First-principles data

the gas-phase dissociative ionization e⁻ + SnF2(OH)2 → SnF2(OH) + OH⁺ + 2 e⁻ was studied in r2SCAN-D4//ωB97X-D3(BJ) (remark: not checked against measurements), where its thermochemical threshold energy at 0 K equals 16.49 eV.

Within r2SCAN+rVV10, AsH3 adsorbed on bare Pt(111) (coverage 0.94 per nm², reacted: split into As (on Pt) and 3 × H (on Pt), 3 As-H bonds opened) (remark: this method missed its lab check; other products may be lower) is found to have a reactive adsorption energy from the gas (negative if exothermic) of -4.17 eV.

a perovskite SrTiO3 supercell of 8 formula units with 2 O replaced by N and another 1 O removed (lowest arrangement found, stress-free, space group P1) was studied in DFT-LDA (remark: not checked against measurements), where its calculated band gap equals 1.31 eV.

Within HSE06 hybrid DFT, N on O's site in amorphous Ga-Zn oxide (Ga:Zn = 1:5) (at an O site originally bonded to Zn at 1.88 Å, Zn at 1.90 Å, Ga at 1.98 Å) (remark: a learned potential made the glass; not checked against measurements, and a related check on crystals missed; the RPA puts such levels lower in energy; one site in one model; includes a lasting rearrangement of the glass) is found to have a transition level below conduction band (+1/-1) of 0.61 eV.

the reaction SiFI2* → SiFI* + I* on Co/Si-terminated CoSi(100) was studied in harmonic transition-state theory on RPBE//rev-vdW-DF2, where its log10 of the forward rate constant in s⁻¹ (200 °C) equals 10.1, its log10 of the forward rate constant in s⁻¹ (300 °C) equals 10.6, its log10 of the forward rate constant in s⁻¹ (400 °C) equals 10.9 and its log10 of the backward rate constant in s⁻¹ (300 °C, per site at unit coverages) equals 10.4.

Within r2SCAN+rVV10, initially bare TiN(100), after adsorbing 1.4 O per nm² (0.71 nm² cell) (remark: a rebuilt layer, which a real surface needn't reach) is found to have a work function of 4.23 eV and a change in work function from the unmodified surface of 1.43 eV.

Within PBEsol on HSE06 geometries, a substitutional Al impurity paired with a Ni interstitial defect in Si (charge 0, spin 1/2, about Cs symmetry) is found to have a net spin on all the Al atoms of 0.08 electrons, a net spin on all the Ni atoms of 0.16 electrons and a net spin on all the Si atoms of 0.76 electrons.

the aqueous cleavage of the Si-O bond of Si(CH=CH2)(OH)2-OSiH3 (a cluster model of a low-k film or a silane's monolayer) by water (helped by H3PO4) (3 further explicit waters, etchant at 1 mol/L, associative path) was studied in LC-ωPBE-D3(BJ)/SMD//B3LYP-D4 (remark: this method missed its lab check; in ωB97M-V/SMD it lies below a neighboring minimum, so is no barrier from that side), where its Gibbs energy of the second transition state relative to the separated reactants (H transfer, 25 °C) equals 78.9 kJ/mol.

Within PBE0-D3(BJ)/SMD//B3LYP-D4, the breaking of the Ga-P bond in a cluster model of GaP, Ga(OH)2(H2O)-PH2, on reaction with HCl in the aqueous phase (3 further explicit waters, etchant at 1 mol/L, its parts already together, a path on which the metal first binds the new group) (remark: this method missed its lab check; the vibrations don't confirm a saddle; includes the metal's uptake of water; the metal may hold too few waters) is found to have a Gibbs energy of the first transition state relative to the separated reactants (Ga-Cl forms, 25 °C) of -13.3 kJ/mol.

Within scalar-relativistic CCSD(T), the isolated neutral Ne–S diatomic system (lowest electronic state found, head-on collision, by centre-of-mass energy) (remark: not checked against measurements) is found to have a distance of closest approach (at 1 eV) of 2.079 Å, a distance of closest approach (at 3 eV) of 1.669 Å, a distance of closest approach (at 10 eV) of 1.275 Å, a distance of closest approach (at 30 eV) of 1.016 Å, a distance of closest approach (at 100 eV) of 0.774 Å and a distance of closest approach (at 300 eV) of 0.577 Å.

Within r2SCAN + SOC + Boltzmann transport with a constant mean free path, SrIrIn2 (Cmcm) (r2SCAN structure, axes a < c < b) (remark: the same calculation in r2SCAN missed its lab check; the mean Hall coefficient's sign depends on the scattering that is assumed; so anisotropic that a polycrystal's value can lie far from the mean) is found to have an ordinary weak-field Hall coefficient at 295 K (negative if electron-like) (field along a) of -4.78 ×10⁻¹⁰ m³/C, an ordinary weak-field Hall coefficient at 295 K (negative if electron-like) (field along b) of 1.40 ×10⁻¹⁰ m³/C, an ordinary weak-field Hall coefficient at 295 K (negative if electron-like) (field along c) of 1.38 ×10⁻¹⁰ m³/C and an ordinary weak-field Hall coefficient at 295 K (negative if electron-like) (averaged over directions) of -0.668 ×10⁻¹⁰ m³/C.

An O atom (bonded to 3 In and 1 Zn at 2.01 to 2.27 Å) in amorphous In-Ga-Zn-O (In:Ga:Zn = 2:1:1) (defect-free, quenched sample 4) was studied in r2SCAN with semicore states (remark: such values missed their lab check; a learned potential made the glass), where its quadrupole coupling C_Q of ¹⁷O equals 1.21 MHz.